Simulation summary

* clean TiN(100) surface, As atom (bonded to 3 H, and to Ti of the surface) of intact adsorbed AsH3, coverage = 0.86/nm2: RPBE ΔSCF on r²SCAN+rVV10 geometries (remark: not checked against measurements) work-function-corrected As 3d5/2 binding energy shift vs. As with 3 bonded H neighbours in AsH3 vapour (Φ of the adsorbate-free surface added) -2.69 eV
* amorphous HfO2 surface with an OH density of 6.7 nm⁻², reaction O-H* + Hf(NMe2)4 → O-Hf(NMe2)3* + HNMe2 (Hf(NMe2)4 = tetrakis(dimethylamido)hafnium) at a full inhibitor layer of 2,2,6,6-tetramethyl-3,5-heptanedione (enol) (bound by Hthd + OH* → C11H19O2* + H2O; 1.7 per nm²), lateral cell area: 1.19 nm²: r²SCAN+rVV10 (remark: a surface atom is drawn up, over an unknown barrier; an unconfirmed saddle; one patch of a glass that a learned potential made) q_Bader of the reacting O atom at the transition state -1.33 e, q_Bader of the reacting H atom at the transition state 0.56 e, q_Bader of the reacting Hf atom at the transition state 2.49 e, q_Bader of the reacting N atom at the transition state -1.25 e
* the gas-phase dissociative electron attachment e⁻ + SiBrI2 → SiI2⁻ + Br: B2GP-PLYP-D3(BJ)//ωB97X-D3(BJ) (remark: not checked against measurements) Eth (thermochemical, 0 K) 0.57 eV
* two-atom system of uncharged N and Ne in free space, energetically most favorable electronic state identified: scalar-relativistic r²SCAN highest occupied molecular orbital energy at a separation of 1.3 Å -4.67 eV, highest occupied molecular orbital energy at a separation of 1.4 Å -4.96 eV, highest occupied molecular orbital energy at a separation of 1.5 Å -4.79 eV, highest occupied molecular orbital energy at a separation of 1.6 Å -5.79 eV, highest occupied molecular orbital energy at a separation of 1.8 Å -7.18 eV, highest occupied molecular orbital energy at a separation of 2 Å -7.98 eV
* inward B diffusion at Ru(0001), 1.7 × 10¹⁴ B atoms/cm², migration from the most favorable site no deeper than 2.15 Å to the most favorable one 2.15–4.3 Å deep: rev-vdW-DF2 (remark: not checked against measurements) zero-point-exclusive overall barrier height 2.59 eV, ZPE correction to the activation energy 0.01 eV, frequency factor at 300 °C 5.3e+12 s⁻¹
* amorphous ternary oxide containing indium and zinc in a mole ratio of 1 to 2, H atom (neighbours Zn at 1.64 Å (which has 3 O), Zn at 1.73 Å (3 O); nearest O at 2.58 and 2.68 Å) at an O vacancy holding one H (charge 0; as H on metal; the missing O was bonded to 1 In and 3 Zn; nearest metals In at 1.9 Å, Zn at 1.9 Å, In at 2.4 Å, In at 2.6 Å and Zn at 3.2 Å): LAK on r²SCAN geometries (remark: a learned potential made the glass; it may ionize in a larger cell; this form is never the stable one in HSE06) s contribution to the local spin moment in the PAW sphere 0.002 electrons
* Me-amd* + SiH* formation from SiHN(C(CH3)(NCH3))(CH3)* on (110)-oriented, Ru/Si-terminated RuSi in its CsCl-type phase, Me-amd: N,N'-dimethylacetamidinate: rev-vdW-DF2 (remark: not checked against measurements) energy change of the surface reaction, each species adsorbed on its own 0.25 eV
* the reaction MoF5* + B* → MoF4* + BF* on Mo(110) precovered with 23.2 B per nm², 1.12 nm² cell: optB88-vdW//rev-vdW-DF2 (remark: the same calculation in rev-vdW-DF2 missed its lab check on clean surfaces' barriers; the barrier may be too high, as the path starts above the reactants' lowest state; only an estimate, as no saddle converged) ETS(covered) − ETS(clean), both relative to the gas phase 1.36 eV
* the reaction IrH(PF3)4(g) + 2 O2(g) → Ir(s) + 4 POF3(g) + 1/2 H2(g): rev-vdW-DF2 (remark: this method missed its lab check, putting depositions too far uphill) E_elec(products) − E_elec(reactants) -9.08 eV, reaction free energy at 200 °C with each gas at 1 bar -9.91 eV, reaction free energy at 300 °C with each gas at 1 bar -10.07 eV, reaction free energy at 400 °C with each gas at 1 bar -10.22 eV
* wurtzite CoO(0001) with 5.7 bridging OH per nm² (a model of cobalt's native oxide), reaction O-H* + HfCp(OMe)3 → O-Hf(OMe)3* + CpH (HfCp(OMe)3 = (cyclopentadienyl)trimethoxohafnium), 1.40 nm² cell: r²SCAN+rVV10 (remark: other bonds change too) r(Hf–O) for the bond formed, product structure 1.89 Å
* hexagonal BN, vanadium on the B site: DD-RSH-CAM (remark: less sure for a partly filled d or f shell; this method missed its lab check) (2+/+) charge transition level above the VBM 0.32 eV, (2+/+) charge transition level below the CBM 6.41 eV, (+/0) charge transition level above the VBM 2.22 eV, (+/0) charge transition level below the CBM 4.51 eV, (0/-) charge transition level above the VBM 5.39 eV, (0/-) charge transition level below the CBM 1.34 eV
* dimer-reconstructed Si(100)-(2×1) surface with each dimer atom capped by one H, etch step (*Ge)2(*SiH)SiH + H(g) → (*Ge)2SiH2 + *SiH• (H• breaking the Si-Si dimer bond; Ge in place of two of the site's Si neighbours), lateral cell area of 1.18 nm²: r²SCAN+rVV10 (remark: not checked against measurements) ΔE from the separated reactants to the product -1.32 eV
* Ba1 Zn2 in C2/c, DFT structure at the r2SCAN level, a axis longest and c shortest: r²SCAN + spin-orbit coupling + Boltzmann transport with a constant mean free path (remark: the same calculation in r2SCAN missed its lab check; in the main functional it relaxed into a higher symmetry; the mean Hall coefficient's sign depends on the scattering that is assumed) ordinary ⟨RH⟩ (295 K, B → 0, orientation average) -3.94 ×10⁻¹⁰ m³/C
* α-cristobalite SiO2(101) with 4.9 Q³ silanols/nm², C atom (in C6H16HfN2; bonded to 3 H and C; one of 2 alike) of the adsorbed product of the step O-H* + O-Hf(NEtMe)3* → (O)2Hf(NEtMe)2* + HNEtMe (earlier: Hf(NEtMe)4 binds at O-H and loses NEtMe as HNEtMe), coverage = 0.61/nm2: HSE06 ΔSCF on r²SCAN+rVV10 geometries (remark: not checked against measurements; the product may have lower forms) C 1s CLS (ref.: C bonded to 3 H and 1 C in gaseous Hf(NMeEt)4) 0.04 eV
* the gas-phase dissociative ionization e⁻ + CF3COMe → CF3C(O)CH2⁺ (rearranged) + H + 2 e⁻, parent molecule: 1,1,1-trifluoroacetone: ωB97M-V//ωB97X-D3(BJ) Eth (thermochemical, 0 K) 13.66 eV
* amorphous Ga-Zn oxide (Ga:Zn = 1:2), Zn atom (bonded to 5 O at 1.97 to 2.45 Å), defect-free, quenched sample 2: LAK on r²SCAN geometries (remark: such values missed their lab check; a learned potential made the glass) zinc-67 quadrupolar coupling C_Q 28.6 MHz
* P21/c Hf0.5Zr0.5O2 co-doped with 6.25% Al and 6.25% Sc on the cation sublattice, charge-compensated by vacancies on 3.12% of O sites, fully relaxed, single Hf14Zr14Al2Sc2O62 SQS: r²SCAN+rVV10 (remark: not checked against measurements) Hill average of the bulk modulus, KH 173 GPa, shear modulus (Voigt–Reuss–Hill average) 92 GPa
* Si-N cleavage reaction in the SiN_x wet etch by aqueous H3PO4 (model cluster Si(OH)3-NHSiH3), associative pathway, 3 additional explicit waters, etchant concentration 1 mol/L: DLPNO-CCSD(T)/CBS//B3LYP-D4 plus ωB97M-V/SMD solvation (remark: this method missed its lab check; the change with temperature is unreliable; ωB97M-V's Si-N barriers are far below those from measured etch rates) log10 of the pseudo-first-order Eyring rate constant per bond in s⁻¹ at 80 °C and 1 mol/L etchant 3.7, log10 of the pseudo-first-order Eyring rate constant per bond in s⁻¹ at 160 °C and 1 mol/L etchant 3.2
* Al1 Rh1 in Pm-3m, isolated [100] nanowire with a diameter of 0.82 nm, made, 12 atoms per unit cell, composition Al6Rh6, T = 300 K, transport along the wire axis: r²SCAN (remark: not checked against measurements) Sharvin conductance at a Fermi-level offset of -0.2 eV 5.95 G₀, Sharvin conductance at a Fermi-level offset of -0.1 eV 6.02 G₀, Sharvin conductance at a Fermi-level offset of +0.1 eV 6.00 G₀, Sharvin conductance at a Fermi-level offset of +0.2 eV 5.50 G₀
* adsorbed PCl3 on a bare α-Al2O3 (0001) surface, coverage 0.73 per nm², reacted: split into P (on O) and 3 × Cl (on Al), 3 P-Cl bonds opened: HSE06-D3//r²SCAN+rVV10 (remark: not checked against measurements; other products may be lower) adsorption energy with surface reaction, referenced to the gas-phase molecule (exothermic negative) -4.93 eV
* ZrO2:(Y,F) in the polar Pca2₁ phase, 6.25% cation-site Y and 3.12% anion-site F, fully relaxed, single Zr30Y2O62F2 SQS: r²SCAN+rVV10 density ρ 5.971 g/cm³, effective infrared-active mode frequency 303 cm⁻¹
* uncovered (110) surface of SnO2 in the rutile structure, ligand transfer O* + Hhfac → O-H* + hfac*, which hands hfac to a top Sn atom (originally bonded to 5 O), lateral cell area of 1.29 nm²: r²SCAN+rVV10 (remark: sensitive to the slab's thickness) bond distance of the new O–Sn bond in the final state 2.11 Å, bond distance of the new H–O bond in the final state 0.97 Å
* aqueous cleavage of the In-O bond of In(OH)2(H2O)-OSn(OH)3 (a cluster model of an oxide of In, Ga, Zn or Sn, such as IGZO or ITO) by oxalic acid, extra explicit waters: 3, etchant: 1 M, path: new group binds to the metal first: LC-ωPBE-D3(BJ)/SMD//B3LYP-D4 (remark: this method missed its lab check; no saddle was found, so a constrained structure stands in for it; includes the metal's uptake of water; the metal may hold too few waters; forms with a further bridge, which can be much lower, were left out) ΔG‡(TS2) with respect to the separated reactants for In–O bond formation at 25 °C -12.1 kJ mol⁻¹
* gas-phase reaction CH3N(CH3)CHO → CH3N(CH3)CO + H: rev-vdW-DF2//PBE0-D3(BJ) (remark: not checked against measurements) ΔH_298K of reaction 387.6 kJ mol⁻¹
* 3R-Ta2CS2: r²SCAN (remark: without dispersion, so weakly bound layers or chains may lie too far apart) a_hex 3.286 Å, c-axis length of the hexagonal unit cell 26.691 Å
* Al7 B1 N8 in Cm, Ti on the B site (Ti_B), ordered phase of the alloy: DD-RSH-CAM d_min(Ti–N), q = +1 1.91 Å, distance of the Ti atom from the lattice site, charge +1 0.12 Å, d_min(Ti–N), q = 0 1.99 Å, distance of the Ti atom from the lattice site, charge 0 0.22 Å, d_min(Ti–N), q = -1 2.14 Å, distance of the Ti atom from the lattice site, charge -1 0.25 Å
* the gas-phase dissociation SnH3(OMe)⁻ → SnH3⁻ + OCH3: ωB97M-V//ωB97X-D3(BJ) (remark: not checked against measurements; the ion is at best metastable) ΔE_diss(0 K) 1.34 eV
* the reaction NiO(Me-amd)* → NiO* + Me-amd* on Ni(111), Me-amd: N,N'-dimethylacetamidinate: harmonic transition-state theory on rev-vdW-DF2 (remark: this method missed its lab check on barriers) base-10 logarithm of the forward reaction rate constant in s⁻¹ at 200 °C 5.1, base-10 logarithm of the forward reaction rate constant in s⁻¹ at 300 °C 6.6, base-10 logarithm of the forward reaction rate constant in s⁻¹ at 400 °C 7.6, log10 of the reverse rate constant in s⁻¹ at 300 °C, per site at unit coverages 11.0
* the Al adatom on Al/Y-terminated D019 Al3Y(0001), ideal cut: RPBE + transition-state theory with r²SCAN vibrations (remark: the same calculation in r2SCAN missed its lab check on pure metals' adatoms; this ideal face wouldn't be stable in equilibrium) base-10 logarithm of the defect diffusion coefficient (cm²/s) at 300 °C -6.9
* reaction of HF2⁻ with the SiGe oxide model cluster Ge(OH)2F-OSiH3 in water that breaks the Ge–O bond, associative pathway, 3 additional explicit waters, etchant concentration 1 mol/L: ωB97M-V/SMD//B3LYP-D4 (remark: this method missed its lab check) electronic energy ΔE of the prereaction complex referenced to the free reactants -57.5 kJ mol⁻¹, electronic energy change from the separated reactants to the first transition state (forming the Ge-F bond) -53.3 kJ mol⁻¹, electronic energy of adduct IM1 with respect to the separated reactants -98.0 kJ mol⁻¹, electronic energy of the second transition state relative to the separated reactants (Ge-F forms and H transfer) -60.8 kJ/mol, electronic energy of the second intermediate (adduct) relative to the isolated reactants -83.9 kJ mol⁻¹, electronic energy of TS3 (H transfer) relative to the separated reactants -83.4 kJ mol⁻¹
* Mo1 Si2(101) in I4/mmm, C11b structure, 17.8 Å slab, Si-terminated on both sides, cleaved at the 0.98 Å interlayer spacing, relaxed in a 1×1 cell, Si atom 1.79 Å below the topmost atom: r²SCAN out-of-plane displacement Δz from the bulk site (positive outward) 0.02 Å, displacement parallel to the surface from the ideal bulk site 0.03 Å, net Bader charge -0.09 e, nearest-neighbour Si-Si distance 2.503 Å
* gas-phase reaction GeEt4 → GeEt3 + Et: PBE0-D3(BJ) Ge-C bond distance to the departing ligand in the reactant complex 1.963 Å, cumulative Wiberg-Mayer bond order of the leaving ligand to the remaining fragment 0.89, relaxed force constant of the bond that breaks 245 N/m, Σq_Bader over the atoms of the leaving ligand, reactant state -0.39 e, bond snapping energy (electronic, unrelaxed fragments) 357 kJ mol⁻¹